Simulation summary

Hf<sub>3</sub>NbN<sub>4</sub> (hafnium niobium nitride) [Pm-3m, #221] was studied in RPBE (remark: doubtful: the cell and its end members may not have kept one structure), where its mixing energy relative to HfN and NbN in the Fm-3m structure equals -6.715 meV atom⁻¹.
Within SevenNet-l3i5 (machine-learned potential), HfNbN<sub>2</sub> (hafnium niobium nitride) [P4/mmm, #123] (remark: doubtful: the cell and its end members may not have kept one structure) is found to have a mixing energy relative to HfN and NbN in the Fm-3m structure of -31.40 meV atom⁻¹.